First-principles data

Formula, Space group, System, Functional, Remark, Result
Mg2ZnHgF4, P2/m, -, DFT (PBEsol), -, volume per atom 16.9 Å³/atom
Ga1 In5 Se5 Te1, "Cm, no. 8", -, DFT (LDA), doubtful: it includes the strain energy of another functional's geometry, enthalpy of formation -0.45 eV/atom
V4Co5Sb5, I-4, "Mo substituting for V, 1 in 8", hybrid DFT (HSE06), -, calculated max. energy gap near EF 1.212 eV; calculated gap between the highest occupied and lowest unoccupied levels 0.000 eV
Cl1 Nb2 S6 Se5 Sn4, "Cm, no. 8", small pair separation, rVV10, -, pair interaction energy (negative = attractive) -0.212 eV
InGaS2, P21/m, "(010) surface, 11.0 Å film", HISS, -, conduction band minimum below the vacuum level 3.44 eV
Al2 In2 N1 P3, "Pmm2, no. 25", "C_P defect (site 1 of 2), sublattice concentration 1/12", hybrid DFT (HSE06), -, calculated gap between the highest occupied and lowest unoccupied levels 0.000 eV
Pb5 S4 Se2 Sn1, "P3̄m1, no. 164", "(101̄0) slab, film thickness 10.9 Å", DFT (r2SCAN), -, ⟨dNN⟩ 2.786 Å; film thickness (nucleus to nucleus) 10.06 Å; smallest interatomic separation 2.654 Å
Co1 Fe2 Pt3, "P2/m, no. 10", "(001) slab, film thickness 13.0 Å", HISS, -, calculated Eg 0.00 eV